- Sr$_{3}$NiAg [P-1], neutral point defect $\mathrm{V_{Ni}}$, 30-atom supercell, elemental reference states: DFT-PBEsol formation energy 0.30 eV
- SnGe$_{7}$Si$_{4}$ [Pm], neutral point defect $\mathrm{V_{Ge}}$ (site 2 of 7), 24-atom supercell, elemental reference states: TPSS (remark: doubtful: it includes the strain energy of another functional's geometry) formation energy 2.02 eV
- VPdS2 [P-6m2], neutral Pd vacancy, 36-atom cell, from the pure elements: DFT-PBEsol formation energy 1.18 eV
- Pt9Cu3B5 [P-62m], neutral B-on-Pt antisite (3-fold site), 34-atom cell, from the pure elements: hybrid DFT (HSE06) (remark: doubtful: it includes the strain energy of another functional's geometry) formation energy 3.47 eV
- Ca$_{2}$HgI$_{4}$ [R-3m], neutral point defect $\mathrm{Ca_{I}}$ (site 1 of 2), 28-atom supercell, elemental reference states: r²SCAN+rVV10 formation energy 4.69 eV
- Sn6Ge9Si [Cm], neutral Sn vacancy (site 6 of 6), 32-atom cell, from the pure elements: DFT (r2SCAN) (remark: doubtful: a label or description may not fit the structure that was computed) formation energy 1.51 eV
- HfTa$_{2}$MoC$_{4}$ [I-4m2], neutral point defect $\mathrm{V_{Mo}}$, 32-atom supercell, elemental reference states: r²SCAN+SOC formation energy 2.75 eV
- La$_{2}$Ni$_{4}$GeSi$_{3}$ [P-4m2], neutral point defect $\mathrm{Ge_{Si}}$ (4-fold site), 30-atom supercell, elemental reference states: DFT (r2SCAN) formation energy 0.17 eV
- Y$_{3}$IrAl$_{3}$SnGe [P3], neutral point defect $\mathrm{C_{i}}$, 27-atom supercell, elemental reference states: optB86b-vdW (remark: doubtful: it includes the strain energy of another functional's geometry) formation energy 1.36 eV
- La2Cu3ZnAl4 [P-4m2], neutral La vacancy, 30-atom cell, from the pure elements: hybrid DFT (HSE06) (remark: doubtful: it includes the strain energy of another functional's geometry) formation energy 4.41 eV
- In$_{7}$AlAs$_{5}$Sb$_{3}$ [Pm], neutral point defect $\mathrm{In_{i}}$, 32-atom supercell, elemental reference states: r²SCAN+D3(BJ)-ATM (remark: doubtful: it includes the strain energy of another functional's geometry) formation energy 2.47 eV
- Sn$_{5}$S$_{6}$Se$_{4}$ [P3m1], neutral point defect $\mathrm{V_{Sn}}$ (site 1 of 5), 45-atom supercell, elemental reference states: DFT (LDA) (remark: doubtful: it includes the strain energy of another functional's geometry) formation energy 4.57 eV
- Fe$_{2}$Co$_{3}$Ge [P-3m1], neutral point defect $\mathrm{Co_{Fe}}$, 36-atom supercell, elemental reference states: r²SCAN+rVV10 (remark: doubtful: it includes the strain energy of another functional's geometry) formation energy 0.58 eV
- Si$_{8}$C$_{7}$Ge [Pmm2], neutral point defect $\mathrm{V_{C}}$ (site 3 of 5), 32-atom supercell, elemental reference states: DFT (r2SCAN) (remark: doubtful) formation energy 2.37 eV
- K$_{5}$PdO$_{2}$Br [P4/mmm], neutral point defect $\mathrm{Pd_{Br}}$, 36-atom supercell, elemental reference states: r²SCAN+rVV10 formation energy 5.02 eV
- GeS$_{2}$O$_{8}$ [C2/m], neutral point defect $\mathrm{Li_{i}}$, 33-atom supercell, elemental reference states: HSE06+D3(BJ) (remark: doubtful: it includes the strain energy of another functional's geometry) formation energy -2.51 eV
- CaSb [P-62m], neutral point defect $\mathrm{Ca_{i}}$, supercell of 36 atoms, under antimony-rich conditions: TM (remark: doubtful: it includes the strain energy of another functional's geometry) formation energy 0.83 eV
- ZrCu$_{7}$Al$_{5}$ [C2], neutral point defect $\mathrm{V_{Cu}}$ (site 1 of 3), 26-atom supercell, elemental reference states: optB86b-vdW (remark: doubtful: it includes the strain energy of another functional's geometry) formation energy 1.52 eV
- W$_{2}$V$_{2}$S$_{5}$Te$_{3}$ [Pm], neutral point defect $\mathrm{S_{W}}$ (3-fold site), 24-atom supercell, elemental reference states: PET-OMAD-S (machine-learned potential) (remark: doubtful: it includes the strain energy of another functional's geometry) formation energy 3.16 eV
- In$_{2}$Ga$_{2}$P$_{3}$As [Fmm2], neutral point defect $\mathrm{O_{i}}$, 32-atom supercell, elemental reference states: hybrid DFT (HSE06) (remark: doubtful: it includes the strain energy of another functional's geometry) formation energy -1.42 eV
- Chevrel-phase EuMo$_{6}$Se$_{8}$, neutral point defect $\mathrm{Se_{Mo}}$, 30-atom supercell, elemental reference states: DFT-PBEsol formation energy 2.39 eV
- Sn$_{2}$GeSe$_{3}$ [P3m1], neutral point defect $\mathrm{Se_{Sn}}$ (site 2 of 2), 24-atom supercell, elemental reference states: DFT-PBEsol formation energy 1.87 eV
- SrCuF4 [I4/mcm], neutral F vacancy, 24-atom cell, from the pure elements: r²SCAN+rVV10 formation energy 4.47 eV
- In2Ga5Sb7 [P1], neutral Sb vacancy (site 3 of 7), 28-atom cell, from the pure elements: r²SCAN+D3(BJ) formation energy 2.54 eV
- MgPb2S3 [Immm], neutral S-on-Pb antisite, 30-atom cell, from the pure elements: hybrid DFT (HSE06) (remark: doubtful: it includes the strain energy of another functional's geometry) formation energy 4.02 eV
- SrZn$_{3}$Sb$_{3}$ [R-3], neutral point defect $\mathrm{Zn_{i}}$, 28-atom supercell, elemental reference states: r²SCAN+D3(BJ) formation energy -0.44 eV
- Tl$_{2}$PbHfS$_{4}$ [C2/c], neutral point defect $\mathrm{Pb_{Tl}}$, 32-atom supercell, elemental reference states: DFT (r2SCAN) formation energy 1.11 eV
- Ag$_{12}$InSn$_{3}$ [P4/mmm], neutral point defect $\mathrm{V_{Ag}}$ (site 2 of 5), 32-atom supercell, elemental reference states: DFT-PBEsol (remark: doubtful) formation energy 0.67 eV
- Ti$_{5}$In$_{2}$Sb [I4/mmm], neutral point defect $\mathrm{Sb_{Ti}}$ (next to 4 Sb and 8 Ti), 32-atom supercell, elemental reference states: DFT-PBEsol formation energy 0.58 eV
- barium orthothiosilicate [Ama2], neutral point defect $\mathrm{V_{Ba}}$ (6-fold site), 28-atom supercell, elemental reference states: DFT (r2SCAN) formation energy 7.39 eV
- Zn$_{2}$Cr$_{3}$GaSe$_{8}$ [R-3m], neutral point defect $\mathrm{Ga_{i}}$, 28-atom supercell, elemental reference states: DFT (r2SCAN) (remark: not the ground state) formation energy 2.07 eV
- SnGe10Si [P3m1], neutral Ge vacancy (site 3 of 10), 48-atom cell, from the pure elements: rev-vdW-DF2 (remark: doubtful: it includes the strain energy of another functional's geometry) formation energy 1.39 eV